Calculations on Sn2PbGe2STe4 [P1] with PBEsol yield a median optical excitation energy of 1.518 eV and an E<sub>mix</sub> (ref. Sn<sub>2</sub>Ge<sub>3</sub>STe<sub>4</sub> and Sn<sub>2</sub>Pb<sub>3</sub>STe<sub>4</sub>, both Cm) of -0.031 meV atom⁻¹. With PBEsol+D3(BJ), we obtain for GaAl3P4 [Pmm2] (under -0.75% of biaxial strain in the (100) plane ({110} on the underlying cubic axes)) a median optical excitation energy of 4.599 eV. Calculations on Ag<sub>3</sub>TeSe<sub>2</sub>SF [Cm] with HSE06 yield a median optical excitation energy of 5.875 eV and an E<sub>mix</sub> (ref. Ag<sub>3</sub>TeS<sub>3</sub>F and Ag<sub>3</sub>TeSe<sub>3</sub>F, both R3m) of 1.547 meV atom⁻¹. Calculations on Li2SiS3 [Imm2] with HSE06 yield a median optical excitation energy of 8.011 eV.